Simulation summary

rev-vdW-DF2 predicts that the Langmuir–Hinshelwood step HI* + F* → HF* + I* on the (111) surface of Ir precovered with 13.6 F per nm² (1.03 nm² cell) (remark: this method missed its lab check on clean surfaces' barriers; an adsorbed state may be short-lived; the path may rise further; only an estimate, as no saddle converged; the top lies below the separated reactants or products) has an activation barrier from the separately adsorbed reactants of -0.08 eV.
rev-vdW-DF2 predicts that the W(110) surface reaction step WF<sub>6</sub>(s) + SiH<sub>3</sub>(s) → WF<sub>5</sub>(s) + SiH<sub>3</sub>F(s), with (s) denoting an adsorbed surface species (remark: this method missed its lab check; an adsorbed state has a lower form, perhaps behind a barrier; DFT didn't follow the whole path; the top lies below the separated reactants or products) has an activation barrier from the separately adsorbed reactants of -0.01 eV.
rev-vdW-DF2 predicts that the reaction Mo(CH2CHCH2)4* + O* → Mo(CH2CHCH2)3(CH2CHCH)* + OH* on Mo(110) precovered with 9.1 O per nm² (1.75 nm² cell) (remark: this method missed its lab check on clean surfaces' barriers) has an activation barrier from the separately adsorbed reactants of 1.48 eV.
r²SCAN+rVV10//rev-vdW-DF2 gives the reaction Ru(acac)3* + O* → Ru(acac)2* + CH3C(O)2CHC(CH3)O* on Ru(10-15) precovered with 5.9 O per nm² (1.69 nm² cell, acac: acetylacetonate) (remark: the same calculation in rev-vdW-DF2 missed its lab check on clean surfaces' barriers; the layer rearranges into a higher form than its reference, and a lower one may exist; the search may have missed a lower arrangement of the layer; the barrier may be too low, as DFT didn't follow the whole path; DFT didn't follow the whole path) an activation barrier from the separately adsorbed reactants of 1.92 eV.
optB88-vdW//rev-vdW-DF2 predicts that the formation of Al(N(CH<sub>3</sub>)<sub>2</sub>)2Cl* and NiCl* from Al(N(CH<sub>3</sub>)<sub>2</sub>)2* and NiCl<sub>2</sub>* on the Al termination of Ni<sub>2</sub>Al<sub>3</sub>(10-11) (remark: the same calculation in rev-vdW-DF2 missed its lab check) has an activation barrier from the separately adsorbed reactants of 0.53 eV.
optB88-vdW//rev-vdW-DF2 predicts that the surface step C<sub>2</sub>H<sub>5</sub>* + O* → CH<sub>3</sub>CH* + OH* on the (100) face of rhodium (remark: the same calculation in rev-vdW-DF2 missed its lab check) has an activation barrier from the separately adsorbed reactants of 0.89 eV.
optB88-vdW//rev-vdW-DF2 predicts that the surface step CHCHCHCHCO* + O* → CCHCHCHCO* + OH* on the (111) face of platinum (remark: the same calculation in rev-vdW-DF2 missed its lab check) has an activation barrier from the separately adsorbed reactants of 1.49 eV.
RPBE//rev-vdW-DF2 predicts that the reaction TiCl4* + SiH3* → TiCl3* + SiH3Cl* on Si/Ti-terminated C54-TiSi2(131) (axes a < b < c) (remark: the saddle has no imaginary mode on a rigid slab; the barrier may be too low, as DFT didn't follow the whole path) has an activation barrier from the separately adsorbed reactants of 1.20 eV.
rev-vdW-DF2 gives the reaction Hf(NH)Br4* + H* → Hf(NH)Br3* + HBr* on Hf/N-terminated HfN(100) (remark: this method missed its lab check; a much lower path may exist; the path's real top is probably higher; only an estimate, as no saddle converged; a reactant or product has no intact minimum) an activation barrier from the separately adsorbed reactants of 2.29 eV.
RPBE//rev-vdW-DF2 predicts that the MoBr<sub>4</sub>* + Si* → MoBr<sub>3</sub>* + SiBr* step on Si-terminated tetragonal MoSi<sub>2</sub>(112) bearing a Si precoverage of 16.9 atoms per nm² (1.24 nm² cell) (remark: the surface itself rearranges; the layer rearranges into a lower form than its reference; an adsorbed state may be short-lived; the layer has a lower arrangement that the search missed) has an activation barrier from the separately adsorbed reactants of 0.06 eV.
optB88-vdW//rev-vdW-DF2 gives *AlH(CH<sub>3</sub>)<sub>2</sub>I + *Cu → *AlH(CH<sub>3</sub>)I + *Cu(CH<sub>3</sub>) on CuAl(001) (η2, Al/Cu-terminated, cell axes b < c < a) (remark: the same calculation in rev-vdW-DF2 missed its lab check) an activation barrier from the separately adsorbed reactants of 0.83 eV.
r²SCAN+rVV10//rev-vdW-DF2 gives the NH<sub>3</sub> + Cl → NH<sub>2</sub> + HCl reaction with all species adsorbed on Al/Ru-terminated RuAl(110) (remark: the same calculation in rev-vdW-DF2 missed its lab check; the slab's lower magnetic state isn't used) an activation barrier from the separately adsorbed reactants of 1.72 eV.